amorphous GaZnO_x (Ga/Zn = 1/1), O atom (neighbours Ga at 1.88 Å (which has 4 O), Zn at 2.01 Å (4 O), Zn at 2.04 Å (4 O), Zn at 2.07 Å (4 O); 3.14 Å from the defect) at an O vacancy (charge +2; the missing O was bonded to 2 Ga and 1 Zn; nearest metals Ga at 3.0 Å, Zn at 3.0 Å, Ga at 3.0 Å, Ga at 3.0 Å and Ga at 3.7 Å) / r2SCAN ΔSCF (remark: not checked against measurements; a learned potential made the glass; includes a lasting rearrangement of the glass; without the cell's charged background, about 0.2 eV higher per unit of positive charge) / O 1s core-level binding energy shift relative to the O average in the defect-free film: 0.47 eV